Calculated properties

Calculations on CdPtCl6 (space group R-3m) with PBE+D3(BJ) yield a hole mass (harmonic mean over directions) of 2.527 m_e.
Calculations on Ti$_3$SiO$_8$ (space group P2/m) (biaxial ε$_∥$ = -2.4%, (001) plane) with PBEsol yield a hole mass (harmonic mean over directions) of 3.685 m_e, an energy relative to the unstrained cell of 12.61 meV/atom and a mean in-plane stress, positive in tension of -8.472 GPa.
Calculations on CuNbO$_3$ (space group R-3c) with PBEsol yield a hole mass (harmonic mean over directions) of 2.043 m_e, a shear modulus (Hill average) of 43.32 GPa, a Young's modulus (Hill average) of 122.2 GPa, an elastic constant C11 of 348.6 GPa, an elastic constant C12 of 208.9 GPa and an elastic constant C13 of 174.2 GPa.
Calculations on Li$_2$ZrF$_6$ (space group P-31m) (ε$_{biax}$ = +1% in the (0001) plane, all other strains zero) with LDA (remark: doubtful) yield a hole mass (harmonic mean over directions) of 2.132 m_e.
Calculations on Ga$_2$AlN$_3$ (space group Immm) with PBEsol yield a hole mass (harmonic mean over directions) of 0.585 m_e.
Calculations on AlBN$_2$ (space group P3m1) (biaxial ε$_∥$ = +1.5%, (0001) plane) with r2SCAN yield a hole mass (harmonic mean over directions) of 0.823 m_e, an energy relative to the unstrained cell of 6.918 meV/atom and a mean in-plane stress, positive in tension of 8.796 GPa.
With PBEsol, we obtain for Zn$_2$Cd$_3$Sn$_3$O$_8$ (space group C2) a hole mass (harmonic mean over directions) of 0.751 m_e.
With PBE+D3(BJ), we obtain for ordered Si$_{1.5}$Ge$_{1.5}$N$_4$ (space group R3) (uniaxially strained by +1.5% along [0001]) (remark: doubtful) a hole mass (harmonic mean over directions) of 1.331 m_e.
Calculations on PbGa2O4 (space group Ama2) with PBE (remark: doubtful) yield a hole mass (harmonic mean over directions) of 2.273 m_e.
With r2SCAN+D3(BJ)-ATM, we obtain for InAlMgO$_4$ (space group R3m) a hole mass (harmonic mean over directions) of 2.660 m_e.
Calculations on ordered GeS$_{0.5}$Se$_{0.25}$Te$_{0.25}$ (space group Pmm2) with rev-vdW-DF2 yield a hole mass (harmonic mean over directions) of 0.123 m_e.
With PBEsol, we obtain for ordered Ba$_{0.5}$Sr$_{0.5}$HfO$_3$ (space group P4/mmm) (uniaxial [110] strain of +2%, laterally clamped) a hole mass (harmonic mean over directions) of 1.221 m_e, an energy relative to the unstrained cell of 5.332 meV/atom and a uniaxial stress, positive in tension of 5.977 GPa.
Calculations on 18R-ZnS (space group R3m) with mBJ yield a hole mass (harmonic mean over directions) of 0.583 m_e. Experimentally, ZnS (phase not stated) has a hole mass of 0.59 m_e.
With PBEsol, we obtain for NaLiCrO$_4$ (space group Cmcm) (sheared by +4.5% between the [001] and [100] axes) a hole mass (harmonic mean over directions) of 2.887 m_e, an energy relative to the unstrained cell of 2.197 meV/atom and a shear stress of 1.246 GPa.
Calculations on ordered Ge$_{0.5}$Si$_{0.5}$O$_2$ (space group F-43m) with PBE (remark: doubtful) yield a hole mass (harmonic mean over directions) of 1.732 m_e.
Calculations on ordered W$_{0.5}$Mo$_{0.5}$SeTe (space group P-6m2) with r2SCAN+D3(BJ) yield a hole mass (harmonic mean over directions) of 0.618 m_e.
Calculations on Pb2GaNbO6 (space group P4/mmm) (+1% biaxial strain in the (100) plane, other dimensions held) with PBEsol yield a hole mass (harmonic mean over directions) of 0.473 m_e, an energy relative to the unstrained cell of 2.758 meV/atom and a mean in-plane stress, positive in tension of 3.890 GPa.
With r2SCAN, we obtain for a 2D sheet of BiSbS$_3$ (remark: doubtful) a hole mass (harmonic mean over directions) of 1.264 m_e.
With LDA, we obtain for ordered AlP$_{0.5}$As$_{0.5}$ (space group P3m1) (uniaxially strained by +3% along [0001]) a hole mass (harmonic mean over directions) of 0.334 m_e, an energy relative to the unstrained cell of 8.244 meV/atom and a uniaxial stress, positive in tension of 4.175 GPa.
With LDA, we obtain for ordered AlTe$_{0.5}$Se$_{0.5}$ (space group R3m) a hole mass (harmonic mean over directions) of 0.306 m_e, a shear modulus (Hill average) of 16.78 GPa, a Young's modulus (Hill average) of 42.16 GPa, an elastic constant C11 of 86.94 GPa and an elastic constant C12 of 22.45 GPa.
Calculations on Ba$_3$ZrSn$_2$O$_9$ (space group Cmmm) (biaxial ε$_∥$ = -0.75%, (001) plane) with PBE (remark: doubtful) yield a hole mass (harmonic mean over directions) of 1.112 m_e.
With RPBE, we obtain for TiSi$_2$O$_6$ (space group C2) a hole mass (harmonic mean over directions) of 2.886 m_e.
Calculations on Pb2BiNbO6 (space group Amm2) with PBE (remark: doubtful) yield a hole mass (harmonic mean over directions) of 0.910 m_e.
With LDA, we obtain for ordered W$_{0.5}$Mo$_{0.5}$Te$_2$ (space group P-6m2) (biaxial ε$_∥$ = -0.75%, (0001) plane) a hole mass (harmonic mean over directions) of 0.554 m_e.
With PW91, we obtain for ScAlN2 (space group P4/mmm) (+3% biaxial strain in the (100) plane) a hole mass (harmonic mean over directions) of 0.268 m_e, an energy relative to the unstrained cell of 27.16 meV/atom and a mean in-plane stress, positive in tension of 13.86 GPa.
Calculations on Cs$_2$SnBrClI$_4$ (space group I4mm) (biaxial ε$_∥$ = +3%, (001) plane) with r2SCAN (remark: doubtful) yield a hole mass (harmonic mean over directions) of 0.964 m_e.
Calculations on Sn3ZnO4 (space group Amm2) with PBE yield a hole mass (harmonic mean over directions) of 0.792 m_e.
With PBE, we obtain for SrPbTi$_2$O$_6$ (space group Pmm2) (biaxial ε$_∥$ = -2.25%, (010) plane) (remark: doubtful) a hole mass (harmonic mean over directions) of 0.759 m_e.
With PBEsol, we obtain for Mg2NCl (space group R-3m) (+4.5% shear strain between [11-20] and [1-100]) (remark: doubtful) a hole mass (harmonic mean over directions) of 0.660 m_e.
With vdW-DF-cx, we obtain for Ba$_2$S$_3$ (space group I4$_1$md) (uniaxially strained by +1.5% along [001]) a hole mass (harmonic mean over directions) of 1.279 m_e, an energy relative to the unstrained cell of 1.166 meV/atom and a uniaxial stress, positive in tension of 0.893 GPa.
Calculations on ordered InSe$_{0.5}$S$_{0.5}$ (space group P-3m1) with PBE+D3(BJ) yield a hole mass (harmonic mean over directions) of 0.185 m_e, a shear modulus (Hill average) of 15.12 GPa, a Young's modulus (Hill average) of 38.53 GPa, an elastic constant C11 of 67.24 GPa and an elastic constant C12 of 22.40 GPa.
Calculations on HfSiC$_2$ (space group P6$_3$mc) (ε$_{biax}$ = +1.6% in the (0001) plane, all other strains zero) with PBE yield a hole mass (harmonic mean over directions) of 0.503 m_e.